First-principles data

near-interfacial V_O in an amorphous SiO2/InGaZnO4 bilayer, both layers amorphous, 1.6 Å from interface 1 on the amorphous SiO2 side
functional: HSE06
remark: one site in one model; one charge is only metastable; a nearby site is lower; a lower state of another sort isn't counted; this method missed its lab check
(+2/+1) charge transition level above the VBM of amorphous InGaZnO4: 5.02 eV